Calculated properties

TlFe2Cl6 [C2] by r2SCAN+U+rVV10 -> critical temperature for antiferromagnetic order 28 K, MFA critical temperature T_c 73 K, Weiss constant θ -72 K, magnon band width 8.8 meV, maximum spin-wave velocity 3.5 km/s, minimum magnon velocity v_min 1.4 km/s
K2WCl4F2 [C2/m] by r2SCAN+U+rVV10 -> critical temperature for antiferromagnetic order 3.6 K, MFA critical temperature T_c 12 K, Weiss constant θ -12 K, magnon band width 3.2 meV, maximum spin-wave velocity 3.2 km/s
Gd2Ag2SeS3 [Cm] by DFT-r2SCAN -> critical temperature for antiferromagnetic order 4.1 K, MFA critical temperature T_c 6.6 K, Weiss constant θ -3.8 K, magnon band width 0.65 meV, maximum spin-wave velocity 0.23 km/s, minimum magnon velocity v_min 0.10 km/s
Sr2CoSbO6 [P2_1/c] by DFT-r2SCAN -> critical temperature for antiferromagnetic order 91 K, MFA critical temperature T_c 147 K, Weiss constant θ -291 K, magnon band width 31 meV, maximum spin-wave velocity 18 km/s, minimum magnon velocity v_min 6.5 km/s; vs expt.: Sr2CoSbO6 (phase not stated): Néel temperature 35 K (approximate)